Calculated properties

an optimally tuned hybrid with spin-orbit coupling gives ilmenite NaSbO$_3$ a calculated band gap of 5.49 eV. In the lab, it shows a band gap of 3.6 eV (ilmenite).